Formula; Symmetry; System; Method; Remark; Result
SiGe; P21; -; GGA-PBEsol; -; "lattice parameter a 3.921 Å; cell length b 12.89 Å; c lattice constant 5.818 Å; crystallographic density D_x 3.625 g/cc; mean nearest-neighbour distance 2.381 Å; average distance between Ge and its 4 nearest neighbours 2.433 Å"
GaAl4As5; R3m; (11-20) surface, 8.1 Å film; PBE+D3(BJ); -; ionization energy 5.3 eV
tetragonal NiSe; P4/nmm; 2D form, 1 layer; LDA; doubtful; electron work function 4.9 eV
trigonal AuCuSn2; P-3m1; -; SevenNet-0 (machine-learned potential); -; ΔE_f -0.1 eV/atom
trigonal LaScTe3; P3m1; 2D form, 3 layers; PBE+D3(BJ); doubtful; electron work function 4.1 eV
cubic RbBH4; F-43m; -; GGA-PBEsol; -; theoretical E_g 5.8 eV
rhombohedral FeCl2; R-3m; 2D form, 3 layers; LDA; -; "electronic density of states near the Fermi level (within about 0.2 eV) 0.805 states/eV per atom; spin polarization near E_F -100 %; highest spin moment of any atom 3.603 μB"
tetragonal Hf4CN2 (100) surface; I-4m2; 4.5 Å film; GGA-PBEsol; -; electronic density of states near the Fermi level (within about 0.2 eV) 0.391 states/eV per atom